Simulation summary

formula; symmetry; system; theory; remark; ²⁷Al isotropic hyperfine coupling constant [MHz]; ²⁷Al anisotropic hyperfine constant b (A∥ = a + 2b) [MHz]
ordered Hf₀.₅Zr₀.₅O₂; Pc, #7; pair made of an Al atom occupying a Zr lattice site and a W atom occupying a Hf lattice site, polar orthorhombic phase, Hf and Zr in alternate (001) planes, charge -3, spin 1, about C1 symmetry, nucleus: Al with 6 O at 1.83 to 2.09 Å, part of the defect, 3.66 Å from the atom with the most spin; PBEsol on HSE06 geometries; the isotropic part lacks core polarization; 18.2; 0.91